{"compound": "NiMgSi", "space_group": "Pnma, no. 62", "system": "(010) surface, slab thickness = 4.0 Å", "method": "r2SCAN meta-GGA", "electron work function [eV]": 3.7}
{"compound": "Bi4Pt2Rh", "system": "(001) slab, ~12 Å thick, indexed on the ordered crystal's axes", "method": "r2SCAN meta-GGA", "electron work function [eV]": 4.3}
{"compound": "PbBi2CdO6", "space_group": "R3, no. 146", "system": "hydrogen at the oxygen position (site 1 of 2), 1 in every 24 substituted", "method": "HSE06 hybrid DFT", "remark": "doubtful: the cells may differ in a second way, such as a distortion that only some of them made, so their differences needn't come from the stated change", "substitution energy E_sub [eV]": 2.7}
{"compound": "Ru3Cr", "space_group": "Imm2, no. 44", "method": "r2SCAN meta-GGA", "volume per atom [Å³/atom]": 13}
{"compound": "Au3Mn", "space_group": "I4/mmm, no. 139", "system": "(100) surface, slab thickness = 6.0 Å", "method": "HSE06 hybrid DFT", "remark": "doubtful: it includes the strain energy of another functional's geometry", "specific surface energy [J/m²]": 1.1}
{"compound": "KAgF3", "space_group": "Pnma", "system": "(100) surface, 6.2 Å film", "method": "r2SCAN meta-GGA", "specific surface energy [J/m²]": 0.3}
{"compound": "SnPd5Te2", "system": "neutral tellurium-on-palladium antisite defect (12-fold site) in a sheet, supercell size: 32 atoms", "method": "r2SCAN meta-GGA", "thickness between the outermost atoms [angstrom]": 7.460, "average outward displacement of the defect's nearest neighbors [angstrom]": 0.078, "maximum atomic displacement in the host lattice [angstrom]": 0.167}
{"compound": "cubic perovskite CdCsF3", "system": "mercury at the cadmium position, 1 in every 7 substituted", "method": "HSE06 hybrid DFT", "theoretical max. energy gap near E_F [eV]": 4.615, "theoretical energy of the lowest unoccupied state relative to the highest occupied state [eV]": 4.615}
{"compound": "In3Rh2La2", "space_group": "C2/m, no. 12", "system": "(100) surface, slab thickness = 4.7 Å", "method": "HSE06 hybrid DFT", "density of states N(E) averaged over approximately E_F ± 0.2 eV [states/eV per atom]": 0.546}
{"compound": "TiSiGe", "space_group": "Pm, no. 6", "method": "HSE06 hybrid DFT", "theoretical energy band gap [eV]": 0.0}
{"compound": "ordered K0.5Na0.5C", "space_group": "Pnma, no. 62", "system": "(010) surface, slab thickness = 5.4 Å", "method": "DFT (PBEsol)", "E_vac − E_CBM [eV]": 0.9}
{"compound": "InZr2N MAX phase", "system": "scandium at the zirconium position, 1 in every 16 substituted", "method": "r2SCAN+SOC", "density of states N(E) averaged over approximately E_F ± 0.4 eV [states/eV per atom]": 0.381}
{"compound": "GaMg2", "space_group": "P-62m, no. 189", "system": "(10-10) surface, slab thickness = 14.0 Å", "method": "DFT (PBEsol)", "electron work function [eV]": 3.5}
{"compound": "Zr3Ca3Te3SO17", "space_group": "P1, no. 1", "method": "HSE06 hybrid DFT", "theoretical max. energy gap near E_F [eV]": 3.280, "theoretical energy of the lowest unoccupied state relative to the highest occupied state [eV]": 3.280}
{"compound": "ordered Si0.5Ge0.5", "space_group": "Pmmn, no. 59", "system": "neutral interstitial lithium atom, supercell size: 32 atoms", "method": "HSE06 hybrid DFT", "theoretical max. energy gap near E_F [eV]": 0.573, "theoretical energy of the lowest unoccupied state relative to the highest occupied state [eV]": 0.000, "measured": "Si0.5Ge0.5 (alloy, amorphous): optical gap = 1.45 eV (film, hydrogenated a-Si,Ge:H, about 50 at.% Ge, glow discharge, Tauc plot)"}
{"compound": "VLiPO5", "space_group": "Pnma, no. 62", "method": "PBEsol+U", "maximum local spin moment [Bohr magnetons]": 1.032}